Simulation summary

Calculations on the phosphorene/PbBi₂Te₄ vdW heterojunction with HSE06 with a spin-orbit shift yield a calculated bandgap of PbBi₂Te₄ of 0.449 eV and a calculated bandgap of phosphorene of 1.554 eV.

Calculations on the BiITe/ZrNCl vdW heterojunction with HSE06 with a spin-orbit shift yield a calculated bandgap of ZrNCl of 2.881 eV and a calculated bandgap of BiITe of 0.974 eV.

Calculations on InSe on BiITe with HSE06 with a spin-orbit shift yield a calculated bandgap of BiITe of 0.974 eV and a calculated bandgap of InSe of 2.388 eV.

Calculations on Bi2Te3 on InSe with HSE06 with a spin-orbit shift yield a calculated bandgap of InSe of 2.388 eV and a calculated bandgap of Bi₂Te₃ of 0.439 eV.

Calculations on BiITe on GaS with HSE06 with a spin-orbit shift yield a calculated bandgap of GaS of 3.297 eV and a calculated bandgap of BiITe of 0.974 eV.

With HSE06 with a spin-orbit shift, we obtain for the Bi₂Se₃/WS₂ vdW heterojunction a calculated bandgap of WS₂ of 2.044 eV and a calculated bandgap of Bi₂Se₃ of 0.792 eV.

Calculations on the Bi₂Te₂S/PtO₂ vdW heterojunction with HSE06 with a spin-orbit shift yield a calculated bandgap of PtO₂ of 3.463 eV and a calculated bandgap of Bi₂Te₂S of 0.576 eV.

With HSE06 with a spin-orbit shift, we obtain for In2Se3-oct on GeBi2Te4 (remark: unreliable, as it has next to no gap) a calculated bandgap of GeBi₂Te₄ of 0.532 eV and a calculated bandgap of In₂Se₃-oct of 1.504 eV.

With HSE06 with a spin-orbit shift, we obtain for HgI2 on GeBi2Te4 a calculated bandgap of GeBi₂Te₄ of 0.532 eV and a calculated bandgap of HgI₂ of 2.560 eV.

With HSE06 with a spin-orbit shift, we obtain for Bi2Te2Se on HfSeS a calculated bandgap of HfSeS of 1.411 eV and a calculated bandgap of Bi₂Te₂Se of 0.506 eV.

Calculations on the PbBi₂Te₄/Bi₂Te₂S vdW heterojunction with HSE06 with a spin-orbit shift yield a calculated bandgap of Bi₂Te₂S of 0.576 eV and a calculated bandgap of PbBi₂Te₄ of 0.449 eV.